According to HSE06-D3(BJ)//r2SCAN+rVV10, the etch step *Hf + *OH + HF(g) + H2O(g) → *Hf-F + H2O(g) + H2O(g) (HF turning OH into H2O, with H2O as the proton's relay) on hydroxylated m-HfO2(001) (7.6 bridging OH nm⁻²) (simulation cell with a 1.06 nm² cross-section parallel to the surface) (remark: not checked against measurements; a lower path may exist; the barrier may be largely the molecule's release from another site) has a forward activation barrier starting from the adsorbed reactant of 0.15 eV, a transition-state energy relative to the separated reactants of -1.33 eV and a backward barrier from the adsorbed product state of 0.25 eV.
According to ωB97M-V//r2SCAN+rVV10, the reaction GeH2(g) + Cl* → GeH2Cl* (insertion in a surface bond) at a surface Ge atom on Cl-passivated Ge(001)-(2×1) (cell cross-section 2.56 nm² parallel to the surface) (remark: not checked against measurements; a barrierless path may exist; a lower path may exist) has a surface reaction barrier from the adsorbed reactant, E_act of 0.03 eV, a transition-state energy relative to the separated reactants of -0.48 eV, a reverse barrier of 1.70 eV and a max(Ej − Ei) over all states i and later states j of the reaction path of 0.06 eV.
At the RPBE//r2SCAN+rVV10 level, the etch step (*O)3SiH + HF(g) → (*O)3SiF + H2(g) (HF replacing H) on α-cristobalite SiO2(101) with 4.9 Si-H per nm² (1.63 nm² cell) (remark: r2SCAN+rVV10 missed its lab check on barriers) shows an E(TS) − E(adsorbed reactants) of 1.57 eV, a transition-state energy relative to the separated reactants of 1.53 eV and a backward barrier from the surface-bound products of 2.73 eV.
At the optB88-vdW//r2SCAN+rVV10 level, the reaction Si(nBu)(OH)3 → Si(nBu)(OH)2* + OH* (Si(nBu)(OH)3 = butyltrihydroxysilane) on bare Ru(0001) (1.01 nm² cell) (remark: r2SCAN+rVV10 missed its lab check on barriers) shows an ETS − EIS, with the adsorbed state as initial state (IS) of 0.35 eV and a transition-state energy relative to the separated reactants of -1.08 eV.
According to HSE06-D3(BJ)//r2SCAN+rVV10, the reaction Te (adatom) + Si (top layer) → Te (top layer) + Si (adatom) (an adatom's exchange into the top layer) on clean Si(001)-2×1, strained by +1.5% in its plane (2.44 nm² cell) (remark: not checked against measurements; a bare dimer is flat rather than buckled in some state; a lower path may exist; a structure isn't fully relaxed; on this stretched face a flat dimer may be lower) has a ΔE‡ of 2.38 eV and a reverse barrier of 1.44 eV.
According to RPBE//r2SCAN+rVV10, the reaction BuNH2 → C4H10N* + H* (by C-H scission, with the H going to the surface's N; BuNH2 = butylamine) on clean TiN(100) (cell footprint 1.16 nm²) (remark: r2SCAN+rVV10 missed its lab check on barriers) has an ETS − EIS, with the adsorbed state as initial state (IS) of 1.61 eV and a transition-state energy relative to the separated reactants of 1.57 eV.
According to HSE06-D3(BJ)//r2SCAN+rVV10, the reaction H* + H* → H2(g) (recombinative desorption) at neighbouring atoms of two dimers in one row (Si-H and Si-H) on H-passivated Si0.5Ge0.5(001)-(2×1) strained to the Si lattice constant (−2.0%) (cell cross-section 2.36 nm² parallel to the surface) (remark: r2SCAN+rVV10 missed its lab check on barriers; one random arrangement of the alloy) has a ΔE‡ of 2.35 eV, a backward barrier from the adsorbed products of 0.02 eV and a ΔE‡_overall, largest rise from any state to a subsequent one, desorption step included of 2.39 eV.
At the RPBE//r2SCAN+rVV10 level, the etch step (*Si)2(*SiF)Si• + CH2F2(g) → (*Si)2(*SiF)SiF + CH2F(g) (the dangling bond taking F from CH2F2) on Si(100)-(2×1), with one F on each dimer atom (1.18 nm² cell) (remark: r2SCAN+rVV10 missed its lab check on barriers; semilocal DFT tends to lower or remove radicals' barriers) shows an E(TS) − E(adsorbed reactants) of 0.81 eV, a transition-state energy relative to the separated reactants of 0.90 eV, a backward barrier from the surface-bound products of 1.17 eV and a ΔE_overall (maximum of later-state minus earlier-state energy, incl. desorption) of 0.90 eV.
According to r2SCAN+rVV10, the etch step HCl(g) → Cl (on 1 Al) + H (on 1 O) (HCl splitting its H-Cl bond, starting over Al and O) on clean (0001) facet of α-Al2O3 (simulation cell with a 1.37 nm² cross-section parallel to the surface) (remark: not checked against measurements; no saddle was found) has an activation energy from the initial state of 0.00 eV.
At the HSE06-D3(BJ)//r2SCAN+rVV10 level, the reaction N-H* + Hf(NMe2)4 → N-Hf(NMe2)3* + HNMe2 (first ligand exchange) on amorphous Si3N4 with 4.3 NH2 and 4.3 NH per nm² (cell cross-section 1.16 nm² parallel to the surface) (remark: r2SCAN+rVV10 missed its lab check on barriers; a more strongly bound state lies off this path; its edge-sharing tetrahedra may be unusually reactive; one patch of a glass that a learned potential made) shows a surface reaction barrier from the adsorbed reactant, E_act of 0.37 eV.
At the RPBE//r2SCAN+rVV10 level, the reaction NH2* + aniline → NHPh* + NH3 (surface group's replacement) on GaN(10-10) with NH2 on every surface Ga and H on every surface N, one per atom (cell cross-section 0.99 nm² parallel to the surface) (remark: not checked against measurements) shows a surface reaction barrier from the adsorbed reactant, E_act of 2.05 eV, a transition-state energy relative to the separated reactants of 2.17 eV, a backward barrier from the adsorbed products of 1.79 eV and a ΔE‡_overall, largest rise from any state to a subsequent one, desorption step included of 2.20 eV.
According to HSE06-D3(BJ)//r2SCAN+rVV10, the reaction O-H* + MoO2Br2 → O-MoO2Br* + HBr on amorphous MoO3, OH coverage 4.1 nm⁻² (native MoOx model) (cell footprint 1.46 nm²) (remark: r2SCAN+rVV10 missed its lab check on barriers; from a constrained structure, not a true saddle; one patch of a glass that a learned potential made) has an ETS − EIS, with the adsorbed state as initial state (IS) of 1.02 eV and a transition-state energy relative to the separated reactants of 0.18 eV.
At the RPBE//r2SCAN+rVV10 level, the reaction C2H5* → H* + C2H4(g) (β-hydride elimination; the group's β H atom goes to a surface As atom that is bonded to its site) at a threefold atom at the trench's edge and the dimer atom that it bears (Ga-C2H5 and bare As) on otherwise clean GaAs(001)-β2(2×4) (2.55 nm² cell) (remark: not checked against measurements) shows a ΔE‡ of 1.51 eV, a backward barrier from the adsorbed products of 0.35 eV and a ΔE‡_overall, largest rise from any state to a subsequent one, desorption step included of 1.51 eV.
According to HSE06-D3(BJ)//r2SCAN+rVV10, the reaction C2H5O* → C2H4 + OH* at a full inhibitor layer of ethanol (bound by EtOH + OH* → C2H5O* + H2O; 5.6 per nm²) on Cu2O(100) with 5.6 bridging OH per nm² (a model of copper's native oxide) (1.43 nm² cell) (remark: r2SCAN+rVV10 missed its lab check on layers' densities and losses) has an energy barrier to reaction of 3.10 eV, a reaction energy excluding product desorption of 0.67 eV, an E_rxn, separated final state of 0.98 eV and a desorption energy of the gaseous by-product of 0.31 eV.
At the HSE06-D3(BJ)//r2SCAN+rVV10 level, the reaction BH3(g) → BH2* + H* (dissociative adsorption) at the two atoms of one dimer (bare Si and bare Si) on bare Si0.75Ge0.25(001)-2×1 surface, epitaxially strained to silicon (−1.0%) (cell cross-section 2.36 nm² parallel to the surface) (remark: r2SCAN+rVV10 missed its lab check on barriers; one random arrangement of the alloy) shows a surface reaction barrier from the adsorbed reactant, E_act of 0.10 eV, a transition-state energy relative to the separated reactants of -2.01 eV and a reverse barrier of 0.01 eV.
At the HSE06-D3(BJ)//r2SCAN+rVV10 level, the reaction GeH4(g) → GeH3* + H* (dissociative adsorption; GeH3 goes to the Sn atom and H to the Ge atom) at neighbouring atoms of two dimers in one row (bare Ge and bare Sn) on clean Ge(001) 2×1 (cell cross-section 2.56 nm² parallel to the surface) (remark: r2SCAN+rVV10 missed its lab check on barriers) shows a surface reaction barrier from the adsorbed reactant, E_act of 0.84 eV, a transition-state energy relative to the separated reactants of 0.34 eV, a reverse barrier of 1.52 eV and a max(Ej − Ei) over all states i and later states j of the reaction path of 0.84 eV.
According to RPBE//r2SCAN+rVV10, the reaction F* + BF2* → BF3 (ligand's removal by a reducing agent's fragment; following BF3 → BF2* + F*; the grafted B is bonded to two W of the surface) on bare W(110) surface (cell cross-section 1.13 nm² parallel to the surface) (remark: not checked against measurements) has a ΔE‡ of 0.17 eV and a backward barrier from the adsorbed products of 0.24 eV.
At the r2SCAN+rVV10 level, the reaction RuCp2 → Ru(C5H5)* + C5H5* (RuCp2 = bis(cyclopentadienyl)ruthenium) on amorphous TiO2 with 4.1×10¹⁴ OH/cm² (cell footprint 1.46 nm²) (remark: this method missed its lab check on barriers; a higher saddle may lie on the way; one patch of a glass that a learned potential made; the saddle covers only part of the step) shows an ETS − EIS, with the adsorbed state as initial state (IS) of 2.28 eV and a transition-state energy relative to the separated reactants of 1.23 eV.
At the rev-vdW-DF2//r2SCAN+rVV10 level, the reaction N-H* + PCl3 → N-PCl2* + HCl on amorphous Si2N2O surface model with NH2, OH and NH groups at respective areal densities of 1.7, 3.4 and 3.4 nm⁻² (cell footprint 1.18 nm²) (remark: r2SCAN+rVV10 missed its lab check on barriers; its edge-sharing tetrahedra may be unusually reactive; one patch of a glass that a learned potential made; the saddle covers only part of the step; the slab has a lower form) shows an ETS − EIS, with the adsorbed state as initial state (IS) of 0.88 eV and a transition-state energy relative to the separated reactants of 0.37 eV.